Within optB88-vdW, MgZr2Al (space group I4/mmm, #139) is found to have an electronic DOS in a window of about ±0.2 eV centered on the Fermi energy of 0.904 states/eV per atom and an average electron speed at the Fermi level of 3.849 10⁵ m/s.